Formula & Space group & System & Theory & Remark & Result & observed \\
\hline
W3S4Se2 & - & nanosheet, uniaxial strain of +3% parallel to the shortest primitive vector & PBEsol & doubtful & EA 3.63 eV & - \\
RbAu (rubidium auride) & Pm-3m, #221 & - & PBEsol & - & lattice parameter a 4.025 Å; mass per unit volume 7.190 g/cm^3; average nearest-neighbour interatomic distance 3.486 Å; min. Rb–1NN distance 3.486 Å; distance from rubidium to the furthest atom in its first coordination sphere 3.486 Å & a = 4.105 Å (CsCl type), density = 6.78 g/cm³ (CsCl type) \\
NbTaN2 & C2, #5 & - & revTPSS & - & average volume per atom 10.9 Å³ per atom & - \\
AlAs (aluminum arsenide) & - & - & PBE+D3 & - & computed smallest valence-to-conduction band gap at the same k-point 1.912 eV & smallest direct gap = 3.03 eV (zincblende, 300 K, excitonic gap, high impurity content, photoluminescence) \\